DFT results

- BaVSnF6 [P1, #1], neutral tin self-interstitial, 27-atom simulation cell: GGA-PBEsol maximum host-atom displacement Δr_max 1.119 Å